orthorhombic VNbO₅ in Pnma, no. 62 was studied in DFT (r2SCAN), where its volume per atom equals 16.5 Å³ per atom.

monoclinic Al₂ScLuO₆ in P2₁/m, no. 11 was studied in HSE06, of the electrons alone, at long wavelengths, where its Δn equals 0.035 and its optical refractive index equals 1.941.

triclinic IrAl₅Ga₂O₁₂ in P1̄, no. 2 was studied in hybrid DFT (HSE06), where its volume per atom equals 9.9 Å³ per atom.

tetragonal Hf₄MgN₅ in I4/m, no. 87 was studied in DFT (r2SCAN), where its enthalpy of formation equals -1.83 eV/atom.